Calculated properties

We ran DFT (r2SCAN) on GaPdO2 (space group R-3m) and found that its a is 2.928 Å, its cell length c is 18.22 Å, its density is 7.661 g/cm^3, its nearest-neighbor distance averaged over all atoms is 1.984 Å and its min. internuclear distance is 1.972 Å.
When Ni4Co2FeMn (space group P4/mmm) is calculated with AM05, the DOS within ~0.4 eV of E_F is 1.105 states/eV per atom, the spin polarisation near the Fermi level is -27.35 % and the largest single-site spin moment (m_max) is 3.051 μ_B.
When Ti4SiC2 (space group Cmcm) is calculated with DFT-PBEsol, the DOS within ~0.4 eV of E_F is 0.498 states/eV per atom.
We ran hybrid DFT (HSE06) on a (100)-oriented surface of Ga2ZnPdLa (space group I-4m2) (4.3 Å film) and found that its E_vac − E_F is 3.81 eV.
We ran hybrid DFT (HSE06) on C substituting for S in Ag4TeO4S (space group P213) (1 in 4) and found that its theoretical widest band gap in the vicinity of the Fermi level is 0.808 eV, its theoretical HOMO-LUMO energy gap ΔE_HL is 0.000 eV, its total spin magnetic moment of the cell is 2 μ_B and its largest single-site spin moment (m_max) is 0.284 μ_B.
We ran SOGGA on Mg2Zr6Co5Ru3 (space group Pm) (remark: doubtful: it includes the strain energy of another functional's geometry) and found that its ΔE_mix vs. R-3m MgZr3Ru4 and R-3m MgZr3Co4 is -2.846 meV atom⁻¹.
We ran hybrid DFT (HSE06) on InZr2S4 (space group P2/m) and found that its DOS within ~0.4 eV of E_F is 0.280 states/eV per atom.
We ran DFT-PBEsol on Al6CrTi (space group P4/mmm) and found that its net magnetic moment μ is 0.21 μB/atom.
We ran hybrid DFT (HSE06) on Ru2Nb2CN (space group Imma) and found that its mean atomic volume is 11.9 Å^3/atom.
We ran DFT-PBEsol on a (10-10)-oriented surface of Ca6Ba (space group R-3) (4.7 Å film) and found that its surface formation energy is 0.52 J/m2.
We ran DFT (r2SCAN) on C on the B site in NiCr2B2 (space group P4/mbm) (1 in 16) and found that its a is 5.364 Å, its cell length c is 2.978 Å, its average distance from the dopant atom to the nearest neighboring atom is 1.687 Å and its atomic volume change ΔΩ/Ω_0 is -0.311 %.
When a (010)-oriented surface of Sn2InAu4 (space group Pbam) (15.6 Å film) is calculated with r²SCAN+SOC, the E_vac − E_F is 4.44 eV.
We ran SCAN+rVV10 on O substituting for N (site 4 of 7) in Sc4Al3N7 (space group Cm) (1 in 21) (remark: doubtful: it includes the strain energy of another functional's geometry) and found that its energy of substitution is -2.72 eV.
We ran HSE06+D3 on a neutral Se antisite on the S site (site 2 of 2) in Mo3WS4Se4 (space group P-6m2) (36-atom cell) and found that its avg. 1NN radial relaxation around the defect (+ outward, − inward) is 0.040 Å and its greatest distance moved by any host atom is 0.045 Å.
When Cr8W (space group I4/mmm) is calculated with PET-OMat-S (machine-learned potential) (remark: without LO-TO splitting), the maximum zone-center phonon frequency (no LO-TO splitting) is 356 cm⁻¹.
When a (010)-oriented surface of In5TaTi6 (space group Cmmm) (19.7 Å film) is calculated with DFT (r2SCAN), the DOS within ~0.2 eV of E_F is 1.002 states/eV per atom.
We ran PBEsol+DMFT on Bi on the Ag site in AgCo2S4 (space group I4_1/amd) (1 in 4) and found that its largest paramagnetic-state d-shell local moment at long times is 0.075 μ_B and its max. d-shell μ_inst is 1.304 μ_B.
We ran hybrid DFT (HSE06) on a (010)-oriented surface of RuTi3 (space group Immm) (8.9 Å film) and found that its DOS within ~0.2 eV of E_F is 0.661 states/eV per atom.
When Rb on the Ba site (6-fold site) in palmierite-type barium orthovanadate (1 in 6) is calculated with vdW-DF-C09, the total spin magnetic moment of the cell is 1 μ_B and the largest single-site spin moment (m_max) is 0.288 μ_B.
When a (110)-oriented surface of TlLiSe2 (space group I-42d) (8.4 Å film) is calculated with hybrid DFT (HSE06), the theoretical lowest direct bandgap is 2.126 eV.
We ran TM on a (010) film of CaMg5Sn6 (about 14 Å thick ({110} on the underlying tetragonal axes)) (remark: doubtful) and found that its DOS within ~0.2 eV of E_F is 0.451 states/eV per atom.
When a neutral Ta antisite on the Ge site (site 1 of 2) in Ti3TaSi2Ge2 (space group Pmm2) (32-atom cell) is calculated with DFT (LDA), the DOS within ~0.4 eV of E_F is 0.677 states/eV per atom.
When TaSn2 (space group P6422) is calculated with hybrid DFT (HSE06), the theoretical energy band gap is 0.00 eV.
We ran hybrid DFT (HSE06) on Al8AsP3Sb4 (space group C2) and found that its mean atomic volume is 24.8 Å^3/atom.